PET-OMat-S (machine-learned potential) run on trigonal SrBi₂O₆ (112̄0) surface in P3̄1m, No. 162, 5.6 Å thick finished: surface energy σ = 0.85 J m-2